compound; space group; functional; elastic stiffness C11 [GPa]; elastic stiffness C12 [GPa]; elastic stiffness C13 [GPa]; elastic stiffness C22 [GPa]; elastic stiffness C23 [GPa]; elastic stiffness C33 [GPa]
hafnium sulfide (Hf₁₃S₂₄); #2; r2SCAN; 84.3; 31.0; 28.8; 94.2; 30.1; 99.4